Computed values

SiGe in P63/mmc / DFT-r2SCAN / enthalpy of formation: 0.46 eV/atom
calcium disilicide (CaSi2) in #141 / PET-MAD-S 1.6 (machine-learned potential) / enthalpy of formation: -0.41 eV/atom; vs measured: CaSi2 (R-3m): formation enthalpy -151 kJ/mol
Pt2NiCu3 in Cm / LAK (remark: doubtful: it includes the strain energy of another functional's geometry) / enthalpy of formation: -0.09 eV/atom
TiNb in #221 / MACE-MPA-0 (machine-learned potential) / enthalpy of formation: 0.08 eV/atom